Simulation summary

| Formula | Space group | Case | Theory | Remark | Result |
|---|---|---|---|---|---|
| WN | P63mc | (10-10) surface, 7.5 Å film | r2SCAN meta-GGA | - | density of states within about 0.4 eV of the Fermi level 0.517 states/eV per atom |
| Hf₂SeTe₃ | P3m1 | substitutional Bi impurity at the Te site (site 3 of 3), 1-in-12 replacement | r2SCAN meta-GGA | - | density of states within about 0.4 eV of the Fermi level 0.356 states/eV per atom |
| delta-tungsten monocarbide | - | biaxially strained by +0.5% in the (0001) plane | rev-vdW-DF2 | - | density of states within about 0.4 eV of the Fermi level 0.159 states/eV per atom |
| Hf₂CN | P4/mmm | - | AM05 | doubtful | density of states within about 0.4 eV of the Fermi level 0.222 states/eV per atom; energy of mixing from HfC and HfN in the Fm-3m structure -54.24 meV/atom |